Calculated properties

We ran binary-encounter-Bethe (BEB) theory on G0W0 levels//ωB97X-D3(BJ) on gaseous Mo(PF3)4 (name: tetrakis(trifluorophosphine)molybdenum) (remark: not checked against measurements) and found that its kiz (Maxwellian, Te = 2 eV) is 6.6e-16 m³/s, its kiz (Maxwellian, Te = 3 eV) is 4.6e-15 m³/s, its kiz (Maxwellian, Te = 5 eV) is 2.8e-14 m³/s and its kiz (Maxwellian, Te = 10 eV) is 1.6e-13 m³/s.